Calculated properties

Formula & System & Theory & Remark & Result \\
\hline
clean tungsten (110) surface & reaction HfI4 → HfI4* (between the inhibitors) at a full inhibitor layer of pyridine (bound by pyridine → C5H4N* + ½ H2; 4.7 per nm²), less one molecule per cell,, surface cell area 1.48 nm² & r2SCAN+rVV10 & not checked against measurements; the inhibitors move aside, over an unknown barrier & energy of the adsorbed products relative to the separated reactants -2.53 eV \\
the reaction CH3NH2* → CH2NH2* + H* on Mo(321) & - & r2SCAN+rVV10//rev-vdW-DF2 & not checked against measurements & reaction energy for separately adsorbed reactants and products -0.86 eV \\
Si(100)-(2×1):F with one F per dimer atom & etch step (*Si)2SnF2 + F2(g) → (*Si)SnF3 + *SiF (F2 breaking the Sn-Si back bond; once the site has reacted with 1 F2; Sn in place of the reacting Si atom), cell area 1.18 nm² & RPBE//r2SCAN+rVV10 & not checked against measurements & energy change on forming the product from the separated reactants -5.44 eV \\
elementary step *BOC(CH$_{3}$)(CHC(CH$_{3}$)(O)) → *acac + *B over Rh(111) & acac: acetylacetonate & RPBE//rev-vdW-DF2 & not checked against measurements & reaction energy for separately adsorbed reactants and products 1.04 eV \\
the reaction cyclo[C(C(C)(CH2))CCHC(CH3)(O)CHCH]* + O* → cyclo[C(C(C)(CH2))CCC(CH3)(O)CHCH]* + OH* on Ru(10-11) & - & rev-vdW-DF2 & not checked against measurements & reaction energy for separately adsorbed reactants and products 0.48 eV \\
Ti(NH)F$_{4}$(ads) → TiF$_{4}$(ads) + NH(ads) on mixed-terminated (N/Ti) TiN(100) & - & RPBE//rev-vdW-DF2 & this method puts whole depositions too far uphill & reaction energy for separately adsorbed reactants and products 0.79 eV \\
Al(CH$_{3}$)Cl$_{2}$(a) → Al(CH$_{3}$)Cl(a) + Cl(a) on the Al-terminated (100) face of RuAl & - & RPBE//rev-vdW-DF2 & this method puts whole depositions too far uphill & reaction energy for separately adsorbed reactants and products 0.32 eV \\
Cu2O(100) with 5.6 bridging OH per nm² (a model of copper's native oxide) & reaction O-H* + Hf(OtBu)4 → O-Hf(OtBu)3* + tBuOH (Hf(OtBu)4 = tetrakis(tert-butoxo)hafnium), 1.43 nm² cell & r2SCAN+rVV10 & not checked against measurements & energy of the adsorbed products relative to the separated reactants -1.89 eV; reaction energy from the separated reactants to the separated products -1.09 eV; reaction energy including product desorption, relative to the separated reactants, with the surface annealed -1.23 eV; product desorption energy 0.80 eV \\
clean cobalt (0001) surface & reaction Ru(tmm)(CO)3 → C7H5O3Ru* + H* (by C-H scission; Ru(tmm)(CO)3 = tricarbonyl(trimethylenemethane)ruthenium) at a full inhibitor layer of acetic acid (bound by AcOH → C2H3O2* + ½ H2; 6.8 per nm²), less one molecule per cell,, surface cell area 1.47 nm² & r2SCAN+rVV10 & not checked against measurements; the inhibitors move aside, over an unknown barrier & energy of the adsorbed products relative to the separated reactants 0.29 eV \\
Mo(NH)Br$_{3}$* + H* → Mo(NH)Br$_{2}$* + HBr* on the Mo/N-terminated β-Mo$_{2}$N(001) surface & - & r2SCAN+rVV10//rev-vdW-DF2 & this method puts whole depositions too far uphill; the program warned about an electronic state & reaction energy for separately adsorbed reactants and products 2.19 eV \\
a-SiO$_{2}$ (4.1 OH/nm²) & reaction O-H* + WCl5 → O-WCl4* + HCl, surface cell area 1.45 nm² & rev-vdW-DF2//r2SCAN+rVV10 & not checked against measurements; one patch of a glass that a learned potential made; the slab has a lower form & energy of the adsorbed products relative to the separated reactants -0.46 eV; reaction energy from the separated reactants to the separated products -0.42 eV; reaction energy including product desorption, relative to the separated reactants, with the surface annealed -0.55 eV; product desorption energy 0.04 eV \\
SiHN(CH$_{3}$)$_{2}$(a) → SiN(CH$_{3}$)$_{2}$(a) + H(a) on the Si-terminated (10$\bar{1}$2) face of TaSi$_{2}$ & - & RPBE//rev-vdW-DF2 & not checked against measurements & reaction energy for separately adsorbed reactants and products -0.28 eV \\